compound	symmetry	case	theory	remark	result
the aqueous cleavage of the Ge-O bond of GeF3-OSi(OH)3 (a cluster model of a silicate of Ge) by acid hydrolysis with H3O⁺	-	3 further explicit waters, etchant at 1 mol/L, associative path	ωB97M-V/C-PCM//B3LYP-D4	this method missed its lab check	G(TS4) − G(separated reactants), Ge-O breaks, 2 H transfers, 25 °C 34.3 kJ mol⁻¹; relative free energy of the product complex (PC) at 25 °C, with the sum of the isolated reactants set to zero 10.3 kJ mol⁻¹
MgZnO2 (Pmc21) with Mo on 6.25% of the Mg sites (1.3×10²¹ cm⁻³)	-	ordered alloy, periodic array of neutral dopants, at the undoped r2SCAN lattice, site symmetry 1, no spin-orbit coupling	LAK on r2SCAN geometries	not checked against measurements; another form is close in energy, and other methods may prefer it	dopant-induced VB edge shift (host-core reference) -0.063 eV; retained spectral weight at the valence band maximum (VBM) 90 %; Mo contribution to the valence band maximum 0.5 %; VB edge exchange splitting (minority spin minus majority spin) 0.022 eV; E<sub>C</sub>(doped) − E<sub>C</sub>(undoped) with the host cores aligned 0.013 eV; CBM spectral weight 53 %
In-Ga-Zn oxide (amorphous, 1:4:1 metal atomic ratio)	-	Ga atom (bonded to 4 O at 1.82 to 1.94 Å), melt-quench model no. 8, without defects	HSE06 on r2SCAN geometries	such values missed their lab check; a learned potential made the glass	quadrupole interaction constant C_Q of the ⁷¹Ga nucleus 22.0 MHz
the reaction Ru(hfac)2(CO)2(g) + 18 H2O(g) → Ru(s) + 12 CO2(g) + 13 H2(g) + 12 HF(g)	-	hfac: hexafluoroacetylacetonate	r2SCAN+rVV10//rev-vdW-DF2	this method missed its lab check, putting depositions too far uphill	ΔE<sub>elec</sub> of reaction 2.87 eV; reaction free energy at 200 °C with each gas at 1 bar -11.00 eV; reaction free energy at 300 °C with each gas at 1 bar -13.29 eV; reaction free energy at 400 °C with each gas at 1 bar -15.63 eV
2H-molybdenum ditelluride	No. 194	interstitial Co atom	HSE06	-	nearest-neighbor Co-Mo distance (charge state +1) 2.34 Å; nearest-neighbor Co-Mo distance (charge state 0) 2.34 Å; nearest-neighbor Co-Mo distance (charge state -1) 2.35 Å
a-HfO<sub>2</sub> on a-Al<sub>2</sub>O<sub>3</sub>	-	O atom (bonded to 3 Hf at 2.08 to 2.27 Å; 2.4 Å from the defect's centre; 4.4 Å into the amorphous HfO2 from the interface) at an O vacancy (charge +2; 5.1 Å into the amorphous HfO2 from the interface) in a stack	HSE06 ΔSCF	atoms' shifts narrowly missed their lab check; one small model of the interface; includes a wider rearrangement of the stack	E<sub>B</sub> − ⟨E<sub>B</sub>⟩ for O 1s (average taken inside the amorphous HfO<sub>2</sub> without the defect) 0.38 eV
reaction Rh(cod)(Cp)* → Rh(cyclo[CCH2CH2CHCHCH2CH2CH])(Cp)* + H* on Rh(211) precovered with 7.9 O per nm²	-	1.78 nm² cell, cod: 1,5-cyclooctadiene	r2SCAN+rVV10//rev-vdW-DF2	the same calculation in rev-vdW-DF2 missed its lab check on clean surfaces' barriers; the surface itself rearranges; the layer rearranges into a higher form than its reference, and a lower one may exist; an adsorbate's ring lies on the surface, and has nearly left its metal; the barrier may be too high, as the path starts above the reactants' lowest state; the slab's lower magnetic state isn't used	intrinsic activation energy of the surface step, from the adsorbed reactant 1.01 eV
clean C54 TiSi<sub>2</sub>(001) surface	-	surface Ti atom (bonded to 8 Si, and to N of the adsorbate; 0.1 Å above the adsorbate-free surface's top heavy atom; one of 2 alike) beside intact adsorbed Sn(NMe2)4, θ = 0.64 nm⁻²	PBEsol ΔSCF on r2SCAN+rVV10 geometries	its lab check passed, but had no case like this; the thin slab distorts; the surface is metastable, as it has a lower form; partly dissociated, with a bond stretched by over 18%; its calibration, in a metal, may not carry over; at best metastable, as a reacted form is lower	Ti 2p3/2 binding energy (referenced to the Fermi level, calibrated to one measured line) 454.20 eV
Si(100)-(2×1), with one F on each dimer atom	-	etch step (*Si)2(*SiF)SiF → the surface without it + SiF2(g) (SiF2 leaving, with its neighbour's F; biaxially strained by +2%), 1.23 nm² cell	r2SCAN+rVV10	not checked against measurements; for the first to leave a perfect terrace	ΔE<sub>rxn</sub> to the adsorbed (pre-desorption) products 4.77 eV
θ-alumina	-	Hf–Mg defect pair (Hf<sub>Al</sub>–Mg<sub>Al</sub>), charge +1, spin 1/2, on the Al site with 6 O at a mean 1.93 Å and the Al site with 6 O at a mean 1.93 Å, about C1 symmetry, nucleus: Al with 4 O at 1.73 to 1.83 Å, 1.83 Å from the atom with the most spin	DD-PBE0 on HSE06 geometries	HSE06, which gave the structure, may spread the hole too far	quadrupole coupling constant C<sub>Q</sub>(²⁷Al) 10.6 MHz; atomic spin population (Voronoi partitioning) -0.003 electrons
amorphous Ga-Zn-O with Ga:Zn = 1:1	-	Ga atom (bonded to 4 O; 3.07 Å from the defect) at an O vacancy holding two H (charge 0; as two H on metals; the missing O was bonded to 2 Ga and 1 Zn; nearest metals Ga at 1.8 Å, Zn at 2.0 Å, Zn at 3.0 Å, Zn at 3.1 Å and Ga at 3.2 Å)	r2SCAN	not checked against measurements; a learned potential made the glass; includes a lasting rearrangement of the glass; with the core hole its sign may differ	Ga 1s XPS binding energy shift (initial-state approximation) referenced to the mean of all Ga sites in the defect-free film 0.11 eV; initial-state gallium 1s core-electron binding energy minus that of the same atom without the defect -0.12 eV
w-aluminum nitride	-	Hf–vacancy defect pair (Hf<sub>Al</sub>–V<sub>Al</sub>), charge +1, spin 3/2, about Cs symmetry, nucleus: Al with 4 N at 1.87 to 1.88 Å, 1.88 Å from the atom with the most spin, mean of 2 alike	PBEsol on HSE06 geometries	the ground state is unsure; the isotropic part lacks core polarization	²⁷Al isotropic hyperfine coupling constant -8.43 MHz; axial part b of the aluminum-27 hyperfine interaction (A∥ = A<sub>iso</sub> + 2b) 0.34 MHz
gas-phase reaction Al(CH3CH(CH3)O)(CH3)2 + Si(NH2)(OSiH3)3 → Al(NHSi(OSiH3)3)(CH3)2 + CH3CH(CH3)OH	-	second reactant: a molecular model of an amino group on oxide; surface modeled: silicon oxynitride	ωB97X-D3(BJ)	the new group bends back onto the metal, which a surface may not allow	MBO of the newly formed Al–N bond in product 1 0.82
thermal ALD of NiSi on Ni/Si-terminated NiSi(010) (axes b < a < c) from Ni(iPr-dad)2, then SiH2I2	-	doses: 10 Pa for 2 s then 100 Pa for 10 s, with 5 s purges, iPr-dad: 1,4-diisopropyl-1,4-diazabutadiene	a mean-field microkinetic model on r2SCAN+rVV10//rev-vdW-DF2 (worse than guessing on published processes)	this model missed its lab check; growth from the precursor alone may be false; the model has no sink for the precursor's carbon, so any that stays limits growth; some by-products' volatility is assumed; saturation is unsure, as dense layers rebuild the surface; no growth of NiSi, with solid C favoured; that may be false, as this functional puts deposition too far uphill	net per-cycle Ni growth at 200 °C 0.00 atoms/nm²; net per-cycle Si growth at 200 °C 0.00 atoms/nm²
Mg-doped polar orthorhombic Hf<sub>0.75</sub>Zr<sub>0.25</sub>O<sub>2</sub> (Pca2₁) with Mg on 6.25% of cation sites and charge-compensating vacancies on 3.12% of O sites	-	mechanically free, single Hf<sub>23</sub>Zr<sub>7</sub>Mg<sub>2</sub>O<sub>62</sub> SQS, monodomain, long axis as 1, polarization as 3, sign of P taken from the fluorite reference	HSE06	not checked against measurements	elastic constant C<sub>11</sub> 348 GPa; elastic constant C<sub>22</sub> 392 GPa; elastic constant C<sub>33</sub> 403 GPa; elastic constant C<sub>23</sub> 129 GPa; elastic constant C<sub>13</sub> 102 GPa; elastic constant C<sub>12</sub> 134 GPa
pristine wurtzite ZnO(10-10)	-	surface Zn atom (bonded to 2 O, and to Cl of the adsorbate; 0.1 Å above the adsorbate-free surface's top heavy atom) beside the adsorbed product of the step TiCl3* → TiCl2* + Cl* (earlier: TiCl4 dissociates at its bond to Cl), θ = 0.75 nm⁻²	HSE06 ΔSCF on r2SCAN+rVV10 geometries	its lab check passed, but had no case like this; the product may have lower forms	binding energy offset of the zinc 2p3/2 photoemission peak from the substrate's own peak 1.59 eV
In-Ga-Zn oxide (amorphous, 5:1:6 metal atomic ratio)	-	In atom (bonded to 4 O; 3.92 Å from the defect) at an O vacancy with one H 2.7 Å away (charge -1; as H on metal; the missing O was bonded to 1 In, 1 Ga and 1 Zn; the metals nearest to the vacant site are Ga at 1.6 Å, Zn at 1.7 Å, In at 2.3 Å, Zn at 3.2 Å and Zn at 3.7 Å)	LAK on r2SCAN geometries	such values missed their lab check, which had only other elements; a learned potential made the glass; it may ionize in a larger cell; metals trap two of the electrons, and in HSE06 such forms are almost never as stable as charge +1; the sign means little, as η is near 1	¹¹⁵In nuclear quadrupole coupling constant (C_Q) 257 MHz
hydrogen adatom on a single layer of TiS<sub>3</sub> in vacuum, with no substrate	-	-	dielectric-dependent range-separated hybrid r2SCAN	-	highest stable charge state 1 e; smallest stable q (signed) -1 e
Ti in the Σ19 (331)[1-10] symmetrical tilt grain boundary of fcc Al	-	substitutional (Al replaced), solute loading 2.88 atoms per nm²	PBEsol + Landauer transport	the same calculation in r2SCAN missed its lab check on pure metals' clean boundaries; may not be converged	Δγ<sub>GB</sub> (specific resistance change from the clean GB) 0.268 fΩ m²; RA product 0.606 fΩ m²; mean electron reflection probability 46.9 %; Landauer conductance per unit cross-sectional area 0.7733 ×10¹⁵ S/m²
H incorporated at one Si lattice site in the surface plane of CoSi<sub>2</sub>(110) with mixed Co–Si termination	-	H at the side of the vacancy, vacancy formation included	BEEF-vdW on rescaled rev-vdW-DF2 geometries	the same calculation in rev-vdW-DF2 missed its lab check on pure metals; metastable, as the impurity lies lower away from the site	substitution energy of H for Si, H from gaseous ½ H<sub>2</sub>, Si returned to solid Si 1.18 eV; impurity segregation energy, E(this site) − E(same site type 3.8 Å deep) -0.82 eV
MoO2F2 adsorbed on Mo(110) precovered with 10.7 CO per nm²	-	1.12 nm² cell	RPBE//rev-vdW-DF2	the same calculation in rev-vdW-DF2 missed its lab check on clean surfaces	surface binding energy of the adsorbate, E<sub>b</sub> (negative if bound) 0.44 eV
trimethylgallium adsorbed on clean IrO<sub>2</sub>(110)	-	adsorbed as the whole molecule, 0.83 per square nanometre	rev-vdW-DF2	distant slab atoms move, so it may depend on the cell's size; the thin slab distorts; at best metastable, as a reacted form is lower in r2SCAN+rVV10	closest bonding distance of adsorbate H to surface Ir 1.97 Å
oxygen vacancy near the a-Al<sub>2</sub>O<sub>3</sub>/β-Ga<sub>2</sub>O<sub>3</sub>(-201) interface	-	3.3 Å on the β-Ga<sub>2</sub>O<sub>3</sub> side of interface 1	HISS	one site in one model; shallow levels aren't counted	thermodynamically stable charge state with Fermi level at the valence band edge of β-Ga<sub>2</sub>O<sub>3</sub> 2 e; ground-state charge q at the n-type limit (E<sub>F</sub> = CBM) of β-Ga<sub>2</sub>O<sub>3</sub> 0.00 e
unmodified anatase TiO<sub>2</sub>(001)	-	etch step *TiCl + HCl(g) → *TiCl-Cl + H (on 1 O) (HCl splitting its H-Cl bond; once the site has reacted with 1 HCl), A = 1.28 nm² per surface cell	HSE06-D3(BJ)//r2SCAN+rVV10	not checked against measurements; a barrierless path may exist; a higher saddle may lie on the way; the saddle covers only a later part of the step; the surface is metastable, as it has a lower form	activation energy from the adsorbed state 0.43 eV; E<sub>TS</sub> − E<sub>separated</sub> reactants 0.01 eV; effective barrier, defined as the largest rise from any state to a later state 0.43 eV